Calculated properties

Within r2SCAN, PbMn4Sc4Si3 (space group I4mm, no. 107) is found to have a magnetization M of 1.2 μ_B/atom.
Zn3Co2Hf3(10-10) (space group P-62m, no. 189) (17.4 Å thick layer) was studied in r2SCAN, where its electron work function equals 3.9 eV.
Neutral interstitial hydrogen in Hf6CN2 (space group P-31m, no. 162) (27-atom cell, μi = μi(pure element)) was studied in optB88-vdW (remark: doubtful: it includes the strain energy of another functional's geometry), where its formation energy equals -1.1 eV.
Within MS1, Al3CuRu2(001) (space group Pmma, no. 51) (12.6 Å thick layer) is found to have a density of states N(E) averaged over approximately EF ± 0.2 eV of 0.576 states/eV per atom.
ordered In0.6Ga0.4Te (space group I4/mmm, no. 139) was studied in PBEsol, where its atomic volume equals 27 Å3/atom.
The (110) surface of Sr2AgGa (space group P4/mmm) (13.5 Å film) was studied in v2-sregTM, where its electron work function equals 2.8 eV.
Ni5Ge (space group Cmmm, no. 65) was studied in r2SCAN, where its lattice parameter a equals 3.556 Å, its lattice constant b equals 10.44 Å, its c equals 3.517 Å, its mass density equals 9.315 g/cm3, its avg. NN distance rNN equals 2.467 Å and its separation of the closest pair of atoms equals 2.461 Å.
A neutral N interstitial in CrNi14Cu (space group P4/mmm) (32-atom cell, from the pure elements) was studied in PBEsol, where its formation energy equals 0.2 eV.
Within MVS, a neutral vacant nickel site (site 4 of 4) in SnNi8La3 (space group Cm, no. 8) (supercell of 36 atoms) is found to have a density of states N(E) averaged over approximately EF ± 0.4 eV of 0.726 states/eV per atom.
ZnCuMg6(100) (space group I4/mmm, no. 139) (8.8 Å thick layer) was studied in PBEsol, where its electron work function equals 3.9 eV.
Within BLYP, a neutral vacant gold site (site 2 of 2) in ZnAgAu6Sr2 (space group C2/m, no. 12) (supercell of 30 atoms) is found to have a density of states N(E) averaged over approximately EF ± 0.4 eV of 0.359 states/eV per atom.
Within HSE06, AlGa4N3P2(100) (space group C2, no. 5) (15.4 Å thick layer) is found to have a valence band maximum below the vacuum level of 5.8 eV.
Within HSEsol, Ni2Pd3Fe3Mn2 (space group P4mm, no. 99) (remark: not the ground state) is found to have a magnetization M of 2.1 μ_B/atom.
A neutral H interstitial in RuO2 (space group P42/mnm) (24-atom cell, O-rich) was studied in PBEsol, where its formation energy equals -0.2 eV.
Cu3YMg3(0001) (space group P6_3/m, no. 176) (10.9 Å thick layer) was studied in SOGGA, where its electron work function equals 3.7 eV.
Within r2SCAN, a neutral vacant tellurium site (site 5 of 5) in Sn3Pb4Se2Te5 (space group Cm, no. 8) (42-atom cell, μi = μi(pure element)) (remark: doubtful: it includes the strain energy of another functional's geometry) is found to have a formation energy of 2.2 eV.
The (10-10) surface of ZrPtSi (space group P-62m) (15.1 Å film) was studied in PET-MAD-S 1.6+D3(BJ) (machine-learned potential), where its γ_surf equals 2.5 J m⁻².
Pd2CaSrO6 (space group Amm2, no. 38) was studied in PBEsol, where its bulk modulus equals 151 GPa.
Within r2SCAN, a neutral Ti vacancy (8-fold site) in Ti5Rh3 (space group P63/mcm) (32-atom cell) is found to have an avg. 1NN radial relaxation around the defect (+ outward, − inward) of -0.113 Å and a maximum displacement of a host atom from its unrelaxed position of 0.338 Å.
Within r2SCAN, a substitutional tin impurity at the gallium site in GaZnIr2 (space group Fm-3m, no. 225) (substituted fraction x = 1/8) is found to have a substitutional energy of 0.8 eV.
Ni2Fe3Mn2 (space group C2/m, no. 12) was studied in HSE06 (remark: not the ground state), where its density of states N(E) averaged over approximately EF ± 0.2 eV equals 0.273 states/eV per atom, its spin polarisation of the electronic states near the Fermi level equals -25.58 % and its maximum atom-resolved spin moment equals 3.563 μ_B.
Within r2SCAN, a substitutional chromium impurity at the nickel site in VNi2PO7 (space group Cm, no. 8) (substituted fraction x = 1/6) is found to have a total magnetic moment per cell of 14 μ_B.
Within rSCAN, Hg3Sr (space group P6_3/mmc, no. 194) is found to have a density of states N(E) averaged over approximately EF ± 0.4 eV of 0.475 states/eV per atom.
Within HSE06, a substitutional copper impurity at the hafnium site in AlB2-type HfB2 (substituted fraction x = 1/8) (remark: doubtful: it includes the strain energy of another functional's geometry) is found to have a substitutional energy of 5.3 eV.
Within r2SCAN+SOC, a substitutional tungsten impurity at the hafnium site (3-fold site) in Hf3Sc2N4 (space group P-3m1, no. 164) (substituted fraction x = 1/12) (remark: doubtful: it includes the strain energy of another functional's geometry) is found to have a substitutional energy of 1.4 eV.
The (10-10) surface of La2Rh3Zn (space group P63/mmc) (14.5 Å film) was studied in PET-OMat-S (machine-learned potential), where its γ_surf equals 1.1 J m⁻².
Ga substituting for In in Cu3In (space group C2/m) (1 in 8) was studied in r2SCAN, where its lattice parameter a equals 5.402 Å, its lattice constant b equals 5.398 Å, its c equals 7.941 Å, its average nearest-neighbor distance at the 12-coordinate dopant site equals 2.610 Å and its change in average atomic volume equals -1.474 %.
AuLa2Ge(110) (space group P4/mmm, no. 123) (7.7 Å thick layer) was studied in HSE06, where its calculated bandgap equals 0.0 eV.
Neutral mercury on the zinc site in ZnHg2CdTe4 (space group P-4m2, no. 115) (32-atom cell, μi = μi(pure element)) was studied in r2SCAN+rVV10, where its formation energy equals 0.7 eV.
A substitutional mercury impurity at the aluminum site in Al2RhZr6 (space group P-62m, no. 189) (substituted fraction x = 1/6) was studied in HSE06 (remark: doubtful), where its substitutional energy equals 0.9 eV.
A substitutional hafnium impurity at the zirconium site in PdZrAs (space group P31m, no. 157) (substituted fraction x = 1/9) was studied in PBEsol, where its density of states N(E) averaged over approximately EF ± 0.4 eV equals 0.579 states/eV per atom.
Within HSEsol, the neutral strontium self-interstitial in Pd6Ca8Sr (space group R-3, no. 148) (supercell of 30 atoms) is found to have a density of states N(E) averaged over approximately EF ± 0.4 eV of 0.371 states/eV per atom.